First-principles data

DFT-r2SCAN predicts that tetragonal Zr5Hg (P4/mmm, tetragonal) has an atomic volume of 22.7 Å3/atom.
HISS gives LaYS2 (P4/mmm) an atomic volume of 23.1 Å3/atom.
r2SCAN+D3(BJ)-ATM gives rhombohedral Ba3P2Se8 (R-3m, rhombohedral) an atomic volume of 29.0 Å3/atom.
optB86b-vdW predicts that tetragonal Nb2Ru (P4/mmm, tetragonal) has an atomic volume of 16.4 Å3/atom.